DFT results

## Ga2AlN2P in P3m1, trigonal
r2SCAN meta-GGA results
a-axis lattice constant: 3.362 Å
c-axis length: 8.458 Å
mass per unit volume: 4.520 g/cm³
average nearest-neighbor distance: 2.018 Å

## SnZrO3 in Amm2, orthorhombic, +0.5% biaxial strain in the (010) plane
HSE06 hybrid DFT results
a-axis lattice constant: 4.085 Å
b lattice parameter: 5.876 Å
c-axis length: 6.065 Å
mass per unit volume: 5.884 g/cm³
average nearest-neighbor distance: 2.045 Å
min. O–1NN distance: 2.001 Å